DFT results

formula	symmetry	theory	quadrupole coupling size (Ti) [MHz]	highest NQR line (Ti) [MHz]
RbTi2Br8	P-1	r2SCAN+U+rVV10	22.1	4.63